DFT results

PBEsol run on V2CoNiSi2 (P-4m2), +0.5% biaxial strain in the (001) plane (remark: doubtful) finished: spin polarization P close to the Fermi level = 23.13 %
rev-vdW-DF2 run on Pt2VS4Te2 (C2/m) (remark: doubtful) finished: spin polarization P close to the Fermi level = 74.11 %
LDA run on barium molybdenum selenide (BaMoSe3) (P63/mmc) finished: spin polarization P close to the Fermi level = 56.02 %, largest on-site spin moment = 1.051 μ_B
PBEsol run on Pr-Ni compound PrNi5 (P6/mmm), +2.4% biaxial strain in the (0001) plane, other dimensions held (remark: doubtful) finished: spin polarization P close to the Fermi level = 82.60 %, largest on-site spin moment = 1.757 μ_B, elastic strain energy = -30.27 meV per atom
PBEsol run on Fe-Co-Zn compound Fe5CoZn2 (Pbam) (remark: doubtful: two programs disagree under PBEsol) finished: spin polarization P close to the Fermi level = -21.27 %
r2SCAN run on Sr-Mg-Co-Ga compound SrMgCoGa2 (P4/mmm), spins ferromagnetic finished: spin polarization P close to the Fermi level = 36.33 %, largest on-site spin moment = 0.836 μ_B
PBEsol run on strontium ruthenium oxide (Sr3RuO6) (R-3) finished: spin polarization P close to the Fermi level = 80.12 %, largest on-site spin moment = 1.320 μ_B
PBEsol run on Ca3RuO6 (C2/m), on the lattice of Ba3RuO6 finished: spin polarization P close to the Fermi level = 92.84 %, largest on-site spin moment = 1.250 μ_B
r2SCAN run on barium strontium ruthenium sulfide (Ba2SrRuS6) (I4/m) finished: spin polarization P close to the Fermi level = -9.00 %, largest on-site spin moment = 0.108 μ_B
MGGAC run on FeAcO6Cl (P312) finished: spin polarization P close to the Fermi level = -100 %, largest on-site spin moment = 1.702 μ_B
r2SCAN run on NaReF6 (R-3m) finished: spin polarization P close to the Fermi level = 100 %, largest on-site spin moment = 1.697 μ_B
r2SCAN run on Ni-Cu compound Ni2Cu3 (Immm) (remark: doubtful) finished: spin polarization P close to the Fermi level = -58.90 %
HSE06 run on EuCa6 (R-3), +1.2% biaxial strain in the (0001) plane finished: spin polarization P close to the Fermi level = 15.62 %, largest on-site spin moment = 7.329 μ_B
LDA run on ReCo3 (P63/mmc), on the lattice of ReIr3 finished: spin polarization P close to the Fermi level = -14.73 %, largest on-site spin moment = 0.655 μ_B
r2SCAN run on Ta-Ag-Ni compound Ta2Ag9Ni (P4/mmm) finished: spin polarization P close to the Fermi level = 14.14 %, largest on-site spin moment = 1.410 μ_B
PBEsol run on Nb-Ni-Co compound NbNiCo2 (P4/mmm) (remark: doubtful) finished: spin polarization P close to the Fermi level = -52.31 %